First-principles data

Task: estimate the r2SCAN result for a sheet of TiSn2Se6.
Answer: cell length a 3.750 Å, cell parameter along the b axis 19.71 Å, mean nearest-neighbor separation 2.641 Å, thickness excluding van der Waals radii 3.160 Å, shortest center-to-vertex distance in the Ti coordination polyhedron 2.595 Å and longest Ti–X distance (X = first-shell neighbor) 2.614 Å

Q: What does r2SCAN give for V2CrSi6 (C222) (+1% biaxial strain in the (100) plane)?
A: The cell length a is 4.459 Å, the cell parameter along the b axis is 7.869 Å, the unit-cell edge length c is 6.364 Å, the mass density is 4.796 g/cm3, the mean nearest-neighbor separation is 2.474 Å and the shortest center-to-vertex distance in the Si coordination polyhedron is 2.466 Å.

Q: What does r2SCAN give for Co2IrNi3Ga2 (P-4m2) (-0.75% equibiaxial strain in (001))?
A: The cell length a is 3.655 Å, the unit-cell edge length c is 7.032 Å, the mass density is 11.06 g/cm3, the mean nearest-neighbor separation is 2.511 Å, the shortest center-to-vertex distance in the Co coordination polyhedron is 2.516 Å and the longest Co–X distance (X = first-shell neighbor) is 2.585 Å.

Task: estimate the r2SCAN result for Al4ZrGeS10 (Amm2).
Answer: cell length a 11.71 Å, cell parameter along the b axis 4.776 Å, unit-cell edge length c 11.84 Å, mass density 2.972 g/cm3, mean nearest-neighbor separation 2.371 Å and shortest center-to-vertex distance in the Ge coordination polyhedron 2.270 Å

Q: What does r2SCAN give for TaPt6Sn (P4/mmm)?
A: The cell length a is 3.993 Å, the unit-cell edge length c is 8.047 Å, the mass density is 19.03 g/cm3 and the mean nearest-neighbor separation is 2.776 Å.

Task: estimate the HSE06+D3 result for C10H14MgN4O8 (P-1) (P = 2 GPa).
Answer: cell length a 5.089 Å, cell parameter along the b axis 6.882 Å, unit-cell edge length c 9.484 Å, mass density 1.813 g/cm3, mean nearest-neighbor separation 1.139 Å and shortest center-to-vertex distance in the N coordination polyhedron 1.309 Å

Q: What does r2SCAN give for Ti5Pt (Cmmm) (uniaxial strain ε = +1% along [010])?
A: The cell length a is 4.364 Å, the cell parameter along the b axis is 13.91 Å, the unit-cell edge length c is 3.260 Å, the mass density is 7.293 g/cm3, the mean nearest-neighbor separation is 2.729 Å and the shortest center-to-vertex distance in the Ti coordination polyhedron is 2.723 Å.

Q: What does HSE06 give for Ag4CdHgSn2S4Se4 (P1) (P = 1 GPa)?
A: The cell length a is 7.337 Å, the cell parameter along the b axis is 7.369 Å, the unit-cell edge length c is 8.268 Å, the mass density is 5.699 g/cm3, the mean nearest-neighbor separation is 2.492 Å and the shortest center-to-vertex distance in the Sn coordination polyhedron is 2.411 Å.